Calculated properties

Compound	System	Functional	Remark	Core-level N 1s binding-energy shift (relative to N bonded to 2 C and Si in gaseous SiH3(NMe2), after adding the adsorbate-free surface's work function) [eV]
clean NiAl(110) surface	N atom (bonded to 2 C and Si, and to Al of the surface) of intact adsorbed SiH3(NMe2), adsorption density 1.08 nm⁻²	RPBE ΔSCF on r2SCAN+rVV10 geometries	not checked against measurements	-0.40